Simulation summary

We ran SevenNet-0 (machine-learned potential) on ordered Ge0.375Si0.625 (No. 38) and found that its volume is 21 Å³/atom. When ZrMnO3 (No. 161) ((0001) biaxial strain, ε = -3%) is calculated with r²SCAN, the net magnetic moment is 0.0 μB/atom.